First-principles data

We ran PBEsol on a neutral Pb vacancy (next to 3 S and 3 Se) in Mg2Pb3S4Se in C2/m (30-atom cell, from the pure elements) and found that its formation energy is 1.82 eV. When neutral Znᵢ in ZnSrB₂O₅ in C2 (27-atom supercell, elemental reference states) is calculated with LAK (remark: doubtful: it includes the strain energy of another functional's geometry), the formation energy is 2.65 eV. We ran r²SCAN on neutral Al(Na) in AlNaP₂S₆ in Fdd2 (40-atom supercell, elemental reference states) and found that its formation energy is 3.50 eV. When neutral Alᵢ in Al₄Pd₂RuLa in R3̄m (32-atom supercell, elemental reference states) is calculated with r²SCAN, the formation energy is 0.62 eV. When neutral V(Mg) (site 2 of 2) in Mg₅Ca₂As₃N₂ in I4/mmm (24-atom supercell, elemental reference states) is calculated with r²SCAN, the formation energy is 4.42 eV. We ran r²SCAN on neutral V(Sr) (20-fold site) in ZnPd₂Sr in C2/m (36-atom supercell, elemental reference states) and found that its formation energy is 1.74 eV. We ran PBEsol on a neutral Cd vacancy (site 3 of 3) in Cd3Zn2Se4Te in Cm (30-atom cell, from the pure elements) and found that its formation energy is 1.59 eV. We ran PBEsol on neutral Snᵢ in CaB₁₂Sn in Fm3̄m (56-atom supercell, elemental reference states) and found that its formation energy is 4.83 eV. When neutral V(Zn) in GaZn₃Nb₂ in R3̄m (24-atom supercell, elemental reference states) is calculated with PET-OMAD-S (machine-learned potential), the formation energy is 1.48 eV. When a neutral Sn vacancy in SnGe5 in Pmm2 (24-atom cell, Sn-rich) is calculated with PBEsol, the formation energy is 2.21 eV. When neutral In(Ca) in Sn₂In₃CoCa₃ in P6̄2m (27-atom supercell, elemental reference states) is calculated with r²SCAN, the formation energy is 1.05 eV. We ran SevenNet-0 (machine-learned potential) on neutral Co(Ni) (next to 4 Co and 8 Ni) in CuNi₆Co in P4/mmm (32-atom supercell, elemental reference states) and found that its formation energy is 0.10 eV.